First-principles data

## indium gallium zinc oxide (R3m), yttrium replacing zinc, orientationally averaged, ordered configuration, 1×10²⁰ cm⁻³ defects in the +1 charge state, without scattering by free carriers
HSE06 (partly with r2SCAN force constants) + T-matrix and Boltzmann transport results
remark: the same calculation in r2SCAN missed its lab check on dopants that give free carriers; the defect's scattering is probably a little low; the real, disordered material conducts heat much less well
lattice thermal conductivity at 300 K (free paths limited by boundaries to 20 nm): 5.33 W/(m K)
lattice thermal conductivity at 300 K (free paths limited by boundaries to 100 nm): 9.04 W/(m K)
lattice thermal conductivity at 300 K (free paths limited by boundaries to 1000 nm): 14.8 W/(m K)

## HNEt2 adsorbed on hydroxylated anatase TiO2(001), with 4.7 terminal OH per nm², non-dissociative adsorption, θ = 0.78 nm⁻²
RPBE-D3//r2SCAN+rVV10 results
remark: not checked against measurements; the real surface's reconstruction is left out; at best metastable, as a reacted form is lower in r2SCAN+rVV10
adsorption energy (negative if bound): -1.10 eV

## reaction Ru(EtCp)* → Ru* + (EtCp)* on Al-terminated RuAl(100)
harmonic transition-state theory on r2SCAN+rVV10//rev-vdW-DF2 results
remark: the same calculation in rev-vdW-DF2 missed its lab check on barriers; no saddle, and the path may rise further
log10 of the forward rate constant in s⁻¹ (200 °C): -7.0
log10 of the forward rate constant in s⁻¹ (300 °C): -3.4
log10 of the forward rate constant in s⁻¹ (400 °C): -1.0
log10 of the backward rate constant in s⁻¹ (300 °C, per site at unit coverages): 11.7

## NH adsorbed on Rh(211)
r2SCAN+rVV10//rev-vdW-DF2 results
remark: the same calculation in rev-vdW-DF2 missed its lab check; the slab's lower magnetic state isn't used
formation energy (against NH3(g) and H2(g)): -0.26 eV

## elementary step *PO → *O + *P on Mo(110)
rev-vdW-DF2 results
remark: not checked against measurements
reaction energy (each species adsorbed separately): -1.78 eV

## Si(100)-(2×1), with one H on each dimer atom, reaction Si-H* + SnCl4 → Si-Cl* + SnHCl3, 1.18 nm² cell, gas at 10 Pa
transition-state theory on HSE06-D3(BJ)//r2SCAN+rVV10 results
remark: r2SCAN+rVV10 missed its lab check on sticking probabilities
Arrhenius activation energy of the reaction from the adsorbed state (250 °C): 1.01 eV
log10 of the rate constant of the reaction from the adsorbed state in s⁻¹ (250 °C): 2.6
log10 of the reverse rate constant in s⁻¹ (250 °C): 1.1
log10 of the reaction probability per collision (250 °C): -9.0

## gas-phase DEA reaction RuF(NH2) + e⁻ → Ru(NH2) + F⁻
ωB97M-V//ωB97X-D3(BJ) results
remark: not checked against measurements
thermochemical threshold energy at 0 K: 1.60 eV

## a Si dangling bond (backed by two N and one O) near the interface of Si4O5N2 on Si(001), 1.9 Å into the amorphous Si4O5N2 from interface 1, total charge 0, reaction: Si• + H2 → Si-H + H
HSE06 results
remark: one path at one site in one model; not checked against measurements
energy of the initial state relative to the neutral dangling bond alone and H2 in the gas: -0.01 eV
energy of the transition state relative to the neutral dangling bond alone and H2 in the gas: 0.62 eV
energy of the final state relative to the neutral dangling bond alone and H2 in the gas: 0.45 eV
reaction energy from separated reactants to separated products: 0.44 eV

## In2O3 in the amorphous phase, O atom (bonded to 4 In; 3.09 Å from the defect) at an O vacancy (charge +2; the missing O was bonded to 4 In; nearest metals In at 2.2 Å, In at 2.4 Å, In at 2.4 Å, In at 2.7 Å and In at 4.0 Å)
r²SCAN results
remark: not checked against measurements; a learned potential made the glass; without the cell's charged background, about 0.2 eV higher per unit of positive charge; with the core hole its sign may differ
initial-state O 1s binding-energy shift (relative to its element's mean in the defect-free film): 0.59 eV
initial-state O 1s binding-energy shift (relative to the same atom without the defect): 0.27 eV

## monoclinic HfO2 (P21/c), C on O's site next to F on O's site, charge +2, spin 1/2, on the O site with 3 Hf at a mean 2.08 Å and the O site with 3 Hf at a mean 2.08 Å, about C1 symmetry, nucleus: F with 3 Hf at 2.15 to 2.25 Å, part of the defect, 2.74 Å from the atom with the most spin
HSE06 results
net spin on the atom (in its Voronoi cell): 0.014 electrons
net s spin on the atom (in its PAW sphere): 0.001 electrons
net p spin on the atom (in its PAW sphere): 0.006 electrons

## the reaction MoCl2* + H* → MoCl* + HCl* on Si-terminated hexagonal MoSi2(10-11)
optB88-vdW//rev-vdW-DF2 results
remark: the same calculation in rev-vdW-DF2 missed its lab check; a bond is so stretched that an adsorbate may be little more than its pieces; the saddle is only one stage's, and another may be higher; the path may not begin at the reactant's pose; DFT didn't follow the whole path
activation barrier from the separately adsorbed reactants: 1.26 eV

## amorphous SiO2 with 4.1 OH/nm², H2 adsorbed on a full inhibitor layer of trimethoxy(phenyl)silane (bound by SiPh(OMe)3 + H* → SiC8H11O2* + CH4O; 2.1 per nm²), supercell area of 1.45 nm²
transition-state theory on r2SCAN+rVV10 results
remark: this method missed its lab check on layers' densities and losses; one patch of a glass that a learned potential made; the slab has a lower form
log10 of the prefactor of molecular desorption in s⁻¹ (250 °C): 11.9
log10 of the rate constant of molecular desorption in s⁻¹ (150 °C): 12.7
log10 of the rate constant of molecular desorption in s⁻¹ (250 °C): 12.5
log10 of the rate constant of molecular desorption in s⁻¹ (350 °C): 12.4
log10 of the rate constant of molecular desorption in s⁻¹ (450 °C): 12.3

## SiH3SiH2* fragmentation step giving SiH3* + SiH2* on an Ru(0001) slab
harmonic transition-state theory on optB88-vdW//rev-vdW-DF2 results
remark: the same calculation in rev-vdW-DF2 missed its lab check on barriers; an adsorbate has partly split
log10 of the forward rate constant in s⁻¹ (200 °C): 9.7
log10 of the forward rate constant in s⁻¹ (300 °C): 10.3
log10 of the forward rate constant in s⁻¹ (400 °C): 10.6

## Si27C18O45H54 supercell representing low-k OSG (SiCOH) with 2 terminal methyls per 3 Si, reaction Si-O + H2O → Si-OH + H-O of one molecule with one Si-O bond, at a typical Si–O–Si linkage of 145°, breaking bond 1.63 Å, target Si bonded to 3 O and 1 C, leaving O to 2 Si
r2SCAN+rVV10 results
remark: this method missed its lab check on reaction energies; the glass is a bond-switching model
free energy of reaction (each gas at 1 bar, 25 °C): 0.47 eV
free energy of reaction (each gas at 1 bar, 400 °C): 1.06 eV
free energy of reaction (each gas at 1 bar, 900 °C): 1.81 eV

## RhAl deposition on RhAl(110) (Al/Rh termination) by two-step thermal ALD with RhF6 dosed before AlH3(N(CH3)3), doses: 10 Pa for 2 s then 100 Pa for 10 s, with 5 s purges
a mean-field microkinetic model on RPBE//rev-vdW-DF2 (worse than guessing on published processes) results
remark: this model missed its lab check; some by-products' volatility is assumed; saturation is unsure, as dense layers rebuild the surface; the cycles deposit an excess of the co-reactant's metal, off the film's composition; the amount may depend on the film's assumed reach; the co-reactant alone keeps depositing its own metal; the outcome rests on a by-product's vapour pressure, which is very unsure
net Al growth per cycle (200 °C): 19000 atoms/nm²
net Rh growth per cycle (200 °C): 9.6 atoms/nm²

## SiCl4* → SiCl3* + Cl* step on the Ni-terminated δ-Ni2Si(100) slab (axes b < a < c)
RPBE//rev-vdW-DF2 results
remark: not checked against measurements
reaction energy (each species adsorbed separately): -1.02 eV

## H substituting for one Ir atom at a depth of 4.4 Å in Al/Ir-terminated IrAl(110), H sits at the side of the vacancy, whose formation is included
r2SCAN+rVV10 on rescaled rev-vdW-DF2 geometries results
remark: the same calculation in rev-vdW-DF2 missed its lab check on pure metals
substitution energy (H taken from gaseous ½ H2, Ir returned to solid Ir): 2.06 eV

## gaseous NiHF, name: fluorohydridonickel
B2GP-PLYP-D3(BJ)//ωB97X-D3(BJ) results
remark: not checked against measurements; spin-contaminated; an electronic state is unsure
anion vertical detachment energy: 2.23 eV

## B2 La1 Rh3 (P6/mmm), after r2SCAN structural relaxation
PBEsol results
ballistic conductance per area (across the (0001) plane): 1.08 ×10¹⁵ S/m²
ballistic conductance per area (across the (10-10) plane): 0.427 ×10¹⁵ S/m²
ballistic conductance per area (across the (11-20) plane): 0.430 ×10¹⁵ S/m²
ballistic conductance per area (across the (10-11) plane): 0.940 ×10¹⁵ S/m²

## antipolar Pbca phase of Hf0.5Zr0.5O2 with Ca substituted on 3.12% of the cation sites and 1.56% of the O sites vacant for charge compensation, lattice-matched to the polar phase's (001) plane under +1% biaxial strain, own minimum-energy orientation, cation disorder from a single Zr16Hf15CaO63 SQS
HSE06 on r2SCAN+rVV10 geometries results
remark: not checked against measurements
energy relative to the polar Pca21 film: -11.3 meV per formula unit

## non-crystalline In-Zn oxide of metal composition In:Zn = 1:3, O atom (neighbours Zn at 1.88 Å (which has 3 O), Zn at 2.05 Å (4 O), Zn at 2.06 Å (4 O), In at 2.19 Å (6 O); 3.36 Å from the defect) at an O vacancy holding one H (charge +1; as H on metal; the missing O was bonded to 1 In and 3 Zn; nearest metals Zn at 1.9 Å, Zn at 1.9 Å, Zn at 2.5 Å, In at 2.7 Å and In at 3.3 Å)
r2SCAN ΔSCF results
remark: not checked against measurements; a learned potential made the glass; the structure isn't a minimum in HSE06; without the cell's charged background, about 0.2 eV higher per unit of positive charge
core-level O 1s binding-energy shift (relative to its element's mean in the defect-free film): 0.56 eV

## one Kr atom on free-standing monolayer h-BN with a four-atom hole (one N and its three neighbours) whose 6 rim atoms are replaced by O, in its physisorption well
HSE06-D3(BJ) on r2SCAN+rVV10 geometries results
computed gap between the filled and empty levels at Γ (in a periodic sheet of 68 atoms): 5.84 eV

## gaseous W(vinyl)Cl5
PBE0-D3(BJ) results
W-C distance (centre to ligand): 2.094 Å
shortest W-Cl distance (centre to ligand): 2.275 Å
longest W-Cl distance (centre to ligand): 2.316 Å
intrinsic atomic orbital charge on the central W: 1.38 e
Bader charge on the central W: 2.53 e

## surface decomposition of CH2CHCHCH2* to CH2CHCHCH* + H* on the Al termination of θ-CuAl2(001)
harmonic transition-state theory on RPBE//rev-vdW-DF2 results
log10 of the forward rate constant in s⁻¹ (200 °C): -4.2
log10 of the forward rate constant in s⁻¹ (300 °C): -1.1
log10 of the forward rate constant in s⁻¹ (400 °C): 1.1
log10 of the backward rate constant in s⁻¹ (300 °C, per site at unit coverages): 1.2
log10 of the reaction probability per collision from the gas (300 °C): -12.1

## BHBr* → BH* + Br* on W(110)
rev-vdW-DF2 results
B-Br distance in the transition state (breaking bond): 2.24 Å
magnitude of the transition state's imaginary frequency (rigid slab): 112 cm-1
net Bader charge on the adsorbate in the transition state: -0.88 e
zero-point correction to the forward barrier: -0.03 eV

## gas-phase dissociative ionization e⁻ + ZrCl3(SMe) → ZrCl3⁺ + SMe + 2 e⁻
ωB97M-V//ωB97X-D3(BJ) results
remark: not checked against measurements
thermochemical threshold energy at 0 K: 11.40 eV

## amorphous mixed oxide of indium, gallium and zinc in the atomic proportions 1:1:4, O atom (bonded to 2 Ga and 1 Zn; 2.51 Å from the defect) at an O vacancy (charge +2; the missing O was bonded to 1 Ga and 3 Zn; nearest metals Zn at 1.8 Å, Zn at 2.3 Å, Zn at 2.3 Å, Ga at 2.3 Å and Ga at 3.2 Å)
r²SCAN results
remark: not checked against measurements; a learned potential made the glass; includes a lasting rearrangement of the glass; without the cell's charged background, about 0.2 eV higher per unit of positive charge; with the core hole its sign may differ
initial-state O 1s binding-energy shift (relative to its element's mean in the defect-free film): 0.10 eV
initial-state O 1s binding-energy shift (relative to the same atom without the defect): -0.18 eV

## the gas-phase reaction Nb(NEtMe)5 + H2O → Nb(NEtMe)4(OH) + HNEtMe
PBE0-D3(BJ) results
remark: not checked against measurements
reaction enthalpy at 298 K: -47.5 kJ/mol
reaction entropy at 298 K and 1 bar: 64 J/(mol K)

## gas-phase reaction Ru(thd)2(CO)2 + NH3 → Ru(NH2)(thd)(CO)2 + Hthd, thd: 2,2,6,6-tetramethyl-3,5-heptanedionato
transition-state theory on r2SCAN-D4//PBE0-D3(BJ) results
remark: not checked against measurements; the saddle lies below the separated products; the barrier from the reactants' complex may be much higher
log10 of the rate per molecule in s⁻¹ under 100 Pa of the co-reactant (200 °C): -13.3
log10 of the rate per molecule in s⁻¹ under 100 Pa of the co-reactant (300 °C): -10.6
log10 of the rate per molecule in s⁻¹ under 100 Pa of the co-reactant (400 °C): -8.7

## monoclinic zirconium dioxide (P2_1/c), hydrogen–silicon complex (H_i–Si_Zr), charge +1, C1 symmetry, local vibrational mode: the 5th highest of 6, mainly a stretch of O-Si
r²SCAN results
remark: its lab check passed, but had no case like this
isotope shift of the harmonic wavenumber (³⁰Si in place of ²⁸Si at the defect's Si): -11.5 cm-1
isotope shift of the harmonic wavenumber (¹⁸O in place of ¹⁶O at an O 1.65 Å from the defect's Si): -18.7 cm-1

## Ca-Hf co-doped wurtzite AlN with 16.7% Ca and 16.7% Hf on the cation sites, (0001)-oriented film at +3% biaxial strain, single Al32Ca8Hf8N48 special quasirandom structure
r2SCAN+rVV10 results
remark: this method missed its lab check
optical permittivity perpendicular to c: 5.00
optical permittivity along c: 5.20

## clean α-Al2O3(0001) surface, C atom (bonded to 3 H and Al, and to Al of the surface; one of 2 alike) of intact adsorbed AlMe2Cl, surface coverage 0.73 nm⁻²
r2SCAN ΔSCF on r2SCAN+rVV10 geometries results
remark: not checked against measurements
core-level C 1s binding-energy shift (relative to C bonded to 3 H and Al in gaseous AlMe2Cl): -0.39 eV
initial-state part of the C 1s shift (relative to C bonded to 3 H and Al in gaseous AlMe2Cl): 0.63 eV
final-state (screening) part of the C 1s shift (relative to C bonded to 3 H and Al in gaseous AlMe2Cl): -1.02 eV